r2SCAN+rVV10 gives a Si atom (bonded to 4 Br, and to O and Ir of the surface) of intact adsorbed SiBr4 on Ir(111), with a quarter layer of O in fcc hollows (2×2) (coverage 0.98 per nm²) (remark: at best metastable, as a reacted form is lower) a shortest Si–Br bond of 2.24 angstrom, a longest Si-Br bond distance of 2.52 angstrom, a Si–O bond length to the surface of 1.71 angstrom, a Si–Ir bond length to the surface of 2.45 angstrom and a vertical offset Δz from the highest non-H atom of the pre-adsorption surface of 1.2 angstrom.